Task: estimate the PET-OMAD-S (machine-learned potential) result for ordered GaP0.5As0.5 in No. 156.
Answer: volume 21.4 Å³ per atom

Task: estimate the MS2 result for ScHf2Nb in No. 25.
Answer: volume 21.1 Å³ per atom

Task: estimate the PBEsol result for SrCa6Sn in No. 123.
Answer: volume 36.4 Å³ per atom

Task: estimate the PBE result for AgPb3 in No. 139 ((100)-plane biaxial strain: -0.75%).
Answer: volume 28.6 Å³ per atom